## Ge4Se3S (space group P-1, no. 2), point defect Cr_{Ge}, an ordered alloy, on the 2i site with 1 S + 2 Se neighbours at a mean 2.53 Å
r2SCAN+rVV10 with HSE06 band edges results
remark: this method missed its lab check on levels
ZPL energy for hole capture by the -1 charge state: 1.14 eV
structural relaxation energy after a defect of charge -1 captures a hole: 0.22 eV
avg. phonon energy (h⁺ capture at q = -1): 19 meV
lower bound to the Huang-Rhys S factor for hole capture at a centre in charge state -1: 11.9
classical NMP hole-capture barrier (initial charge state -1): 0.96 eV
PL FWHM (300 K, hole capture, initial charge -1): 0.26 eV